DFT-HSE06 run on (1 0 0)-oriented tetragonal CaRuCoSi2 surface [I-4m2, No. 119], thickness t = 12.0 Å finished: theoretical band gap = 0.00 eV
DFT-HSE06 run on tetragonal Pb4Sb2O [I4mm, No. 107] finished: theoretical band gap = 0.00 eV
HISS+SOC run on orthorhombic lutetium sesquitelluride [Fddd, No. 70] finished: theoretical band gap = 1.15 eV
HISS run on (10-10)-oriented hexagonal InAl2P2As surface [P6_3mc, No. 186], thickness t = 10.4 Å finished: theoretical band gap = 1.83 eV
DFT-PBEsol run on (11-20)-oriented rhombohedral YScAsTe surface [R3m, No. 160], thickness t = 8.0 Å finished: theoretical band gap = 0.00 eV
DFT-HSE06 run on (0 1 0)-oriented orthorhombic La2CuSn6 surface [Amm2, No. 38], thickness t = 4.5 Å finished: theoretical band gap = 0.00 eV
DFT-r2SCAN run on monoclinic Sc6S5 [C2/m, No. 12] finished: theoretical band gap = 0.00 eV
DFT-r2SCAN run on tetragonal InAlPo2 [I4/mcm, No. 140] finished: theoretical band gap = 0.00 eV
HSEsol run on (0 1 0)-oriented orthorhombic CN surface [Pnnm, No. 58], thickness t = 15.8 Å finished: theoretical band gap = 0.00 eV
DFT-HSE06 run on Fe2Pd6Cu [Fmmm], (100) surface, 3.9 Å film finished: theoretical band gap = 0.00 eV
DFT-HSE06 run on tetragonal ZnPbSe2 [P4/mmm, No. 123] finished: theoretical band gap = 0.00 eV
SG4 run on (1 0 0)-oriented monoclinic Ca2Zr3O8 surface [C2/m, No. 12], thickness t = 15.7 Å finished: theoretical band gap = 3.45 eV
HISS run on (11-20)-oriented rhombohedral PdAuBi6 surface [R-3, No. 148], thickness t = 3.5 Å finished: theoretical band gap = 0.00 eV
DFT-r2SCAN run on NiAs-type BaO [P63/mmc], (10-10) surface, 13.0 Å film finished: theoretical band gap = 1.30 eV [experiment: bulk BaO (Fm-3m): band gap = 3.9 eV]
DFT-HSE06 run on (11-20)-oriented rhombohedral Cu3Al4 surface [R-3m, No. 166], thickness t = 5.6 Å finished: theoretical band gap = 0.00 eV
DFT-HSE06 run on rhombohedral Ga3AlN4 [R3m, No. 160] finished: theoretical band gap = 3.44 eV [experiment: Al0.25Ga0.75N (alloy, amorphous): optical gap = 4.1 eV (film, from transmission cutoff near 300 nm, UV-visible transmission)]
DFT-HSE06 run on hexagonal Y6AlSb2 [P-62m, No. 189] finished: theoretical band gap = 0.00 eV
HISS run on cubic Rb2ZrBr6 [Fm-3m, No. 225] finished: theoretical band gap = 4.45 eV
HSE03 run on (1 1 0)-oriented rock-salt zinc monoxide surface [Fm-3m, No. 225], thickness t = 9.1 Å finished: theoretical band gap = 1.30 eV [experiment: bulk ZnO (phase not stated): band gap = 3.25 eV (nominal ZnOx contact layer)]
DFT-HSE06 run on monoclinic Pd3InSn [C2/m, No. 12] finished: theoretical band gap = 0.00 eV
DFT-HSE06 run on (1 0 0)-oriented CrB-type scandium monosilicide surface [Cmcm, No. 63], thickness t = 4.0 Å finished: theoretical band gap = 0.00 eV [experiment: bulk ScSi (Cmcm): band gap = 0 eV (metallic, no gap)]
DFT-PBEsol run on orthorhombic In5PAsSb3 [Imm2, No. 44] finished: theoretical band gap = 0.00 eV
DFT-HSE06 run on CaMgGa3 [I-4m2], (100) surface, 6.3 Å film finished: theoretical band gap = 0.00 eV
r2SCAN+D3(BJ)-ATM run on (1 0 0)-oriented TlSe-type InGaSe2 surface, thickness t = 4.0 Å finished: theoretical band gap = 0.32 eV